WC run on orthorhombic Cd3Se2Te2Zn [No. 35] (remark: doubtful: it includes the strain energy of another functional's geometry) finished: E_mix (ref. ZnCd3Te4 and ZnCd3Se4, both P-43m) = 14.98 meV/atom